We ran r2SCAN+rVV10 on the reaction Si-N + H2S → Si-SH + H-N of one molecule with one Si-N bond in amorphous Si2N2O (at one 1.69 Å bond picked as typical, with the attacked Si bonded to 3 N and 1 O, and the leaving N to 3 Si at angles of 121° and 139° to the bond, at the transition state) (remark: a learned potential made the glass; other bonds change too; the attacked bond doesn't fully break) and found that its magnitude of the imaginary frequency with all other glass atoms fixed is 1099 cm⁻¹, its distance of the departing nitrogen atom from the attacked silicon atom is 1.78 angstrom, its d(Si–S) between the attacked atom and the S from the molecule is 2.38 angstrom, its separation of the migrating hydrogen from the molecule-derived sulfur is 1.52 angstrom and its distance between the leaving N and the transferred H is 1.49 angstrom.

We ran r2SCAN+rVV10 on the reaction Ge-Se + HF → Ge-F + H-Se of one molecule with one Ge-Se bond in amorphous GeSe (at one 2.4 Å bond picked as typical, with the attacked Ge bonded to 2 Se and 2 Ge, and the leaving Se to 2 Ge at an angle of 96° to the bond, at the transition state) (remark: a learned potential made the glass; the attacked bond doesn't fully break) and found that its magnitude of the imaginary frequency with all other glass atoms fixed is 546 cm⁻¹, its distance of the departing selenium atom from the attacked germanium atom is 2.63 angstrom, its d(Ge–F) between the attacked atom and the F from the molecule is 2.15 angstrom, its separation of the migrating hydrogen from the molecule-derived fluorine is 1.34 angstrom and its distance between the leaving Se and the transferred H is 1.60 angstrom.

We ran r2SCAN+rVV10 on the reaction Si-N + HCl → Si-Cl + H-N of one molecule with one Si-N bond in amorphous Hf2Si2O5N2 (at one 1.72 Å bond picked as typical, with the attacked Si bonded to 2 O and 2 N, and the leaving N to 3 Si at angles of 109° and 128° to the bond, at the transition state) (remark: a learned potential made the glass; other bonds change too; the attacked bond doesn't fully break) and found that its magnitude of the imaginary frequency with all other glass atoms fixed is 539 cm⁻¹, its distance of the departing nitrogen atom from the attacked silicon atom is 1.79 angstrom, its d(Si–Cl) between the attacked atom and the Cl from the molecule is 2.72 angstrom, its separation of the migrating hydrogen from the molecule-derived chlorine is 1.47 angstrom and its distance between the leaving N and the transferred H is 1.51 angstrom.

When the reaction Si-CH3 + CH3OH → Si-OCH3 + CH4 of one molecule with one Si-CH3 bond in organosilicate glass (SiCOH) with CH3/Si = 1/3 (Si30C10O55H30 model) (at one 1.84 Å bond picked as typical, with the attacked Si bonded to 3 O and 1 C, and the leaving C to 3 H and 1 Si at angles of 109°, 111° and 112° to the bond, at the transition state) is calculated with r2SCAN+rVV10 (remark: the glass is a bond-switching model), the magnitude of the imaginary frequency with all other glass atoms fixed is 982 cm⁻¹, the distance of the departing carbon atom from the attacked silicon atom is 2.19 angstrom, the d(Si–O) between the attacked atom and the O from the molecule is 1.80 angstrom, the separation of the migrating hydrogen from the molecule-derived oxygen is 1.11 angstrom and the distance between the leaving C and the transferred H is 1.48 angstrom.

When the reaction W-O + H2O → W-OH + H-O of one molecule with one W-O bond in non-crystalline WO3 (at one 1.76 Å bond picked for a low transition state, with the attacked W bonded to 5 O, and the leaving O to 2 W at an angle of 126° to the bond, at the transition state) is calculated with r2SCAN+rVV10 (remark: a learned potential made the glass; other bonds change too; its cells are open ones, with large voids), the magnitude of the imaginary frequency with all other glass atoms fixed is 887 cm⁻¹, the distance of the departing oxygen atom from the attacked tungsten atom is 2.28 angstrom, the d(W–O) between the attacked atom and the O from the molecule is 2.05 angstrom, the separation of the migrating hydrogen from the molecule-derived oxygen is 1.18 angstrom and the distance between the leaving O and the transferred H is 1.26 angstrom.

We ran r2SCAN+rVV10 on the reaction As-Se + NH3 → As-NH2 + H-Se of one molecule with one As-Se bond in non-crystalline As2Se3 (at one 2.42 Å bond picked as typical, with the attacked As bonded to 3 Se, and the leaving Se to 2 As at an angle of 100° to the bond, at the transition state) (remark: a learned potential made the glass) and found that its magnitude of the imaginary frequency with all other glass atoms fixed is 342 cm⁻¹, its distance of the departing selenium atom from the attacked arsenic atom is 3.65 angstrom, its d(As–N) between the attacked atom and the N from the molecule is 1.90 angstrom, its separation of the migrating hydrogen from the molecule-derived nitrogen is 1.59 angstrom and its distance between the leaving Se and the transferred H is 1.58 angstrom.

We ran r2SCAN+rVV10 on the reaction P-O + H2S → P-SH + H-O of one molecule with one P-O bond in phosphosilicate glass (PSG) with P:Si = 1:8 (Si32P4O74 model) (at one 1.56 Å bond picked as typical, with the attacked P bonded to 4 O, and the leaving O to 1 P and 1 Si at an angle of 153° to the bond, at the transition state) (remark: the glass is a bond-switching model; other bonds change too; the highest of 2 saddles; a higher saddle may lie on the way) and found that its magnitude of the imaginary frequency with all other glass atoms fixed is 50 cm⁻¹, its distance of the departing oxygen atom from the attacked phosphorus atom is 2.30 angstrom, its d(P–S) between the attacked atom and the S from the molecule is 2.04 angstrom, its separation of the migrating hydrogen from the molecule-derived sulfur is 3.54 angstrom and its distance between the leaving O and the transferred H is 1.53 angstrom.